Calculated properties

GGA-PBEsol gives Mo$_{2}$Ag$_{3}$Co$_{3}$ [#38] (uniaxial strain ∥ [010]: -3%) a magnetic moment of 0.01 μ_B/atom. PET-OMat-S (machine-learned potential) predicts that yttrium platinum borocarbide (YPt$_{2}$B$_{2}$C) [#139] (uniaxial strain ∥ [001]: +2%) has a volume of 13.1 A^3/atom. GGA-PBEsol predicts that CrMn$_{3}$Ni$_{2}$ [#38] (+0.8% (001) biaxial strain) has a volume of 10.5 A^3/atom. HSE06+D3(BJ) gives C$_{6}$H$_{3}$I$_{2}$NO$_{3}$ [#2] a calculated minimum direct band gap of 2.745 eV. optB88-vdW gives MnGe$_{2}$SeTe$_{2}$ [#71] (remark: not the ground state; doubtful: it includes the strain energy of another functional's geometry) a formation energy of -0.12 eV/atom. GGA-PBEsol predicts that Sr2BiTaO6 [Fm-3m] (remark: without LO-TO splitting) has a highest optical phonon frequency at Γ of 837 cm^-1. PET-OMat-S (machine-learned potential) predicts that Co$_{3}$Mn$_{2}$Pd$_{2}$Ni [#115] has a volume of 11.7 A^3/atom. GGA-PBEsol gives Ta$_{3}$CoBi [#11] a calculated VBM–CBM gap of 0.00 eV.